Calculated properties

According to HSE06, a substitutional Nb atom in cubic diamond (C) (charge 0, spin 1/2, about D2d symmetry, nucleus: C with 3 C at 1.49 to 1.50 Å and 1 Nb at 1.89 Å, 1.89 Å from the atom with the most spin, mean of 4 alike) has an isotropic ¹³C hyperfine coupling constant of -12.6 MHz, a dipolar ¹³C hyperfine coupling constant T (A∥ = a_iso + 2T) of -0.65 MHz, an integrated spin magnetization in the atom's Voronoi volume of 0.022 electrons, a s-projected spin magnetization within the atom's PAW sphere of -0.002 electrons and a p-projected spin magnetization within the atom's PAW sphere of -0.012 electrons.
According to DD-PBE0 on HSE06 geometries, the Cl–Sc complex (Cl_C–Sc_Si) in 4H-CSi (4H polytype, charge -1, spin 1/2, on the hexagonal site of C and the quasi-cubic site of Si, about C1 symmetry, nucleus: C with 4 Si at 1.84 to 1.90 Å, 1.84 Å from the atom with the most spin) has an isotropic ¹³C hyperfine coupling constant of 30.9 MHz, a dipolar ¹³C hyperfine coupling constant T (A∥ = a_iso + 2T) of 1.84 MHz and an integrated spin magnetization in the atom's Voronoi volume of 0.028 electrons.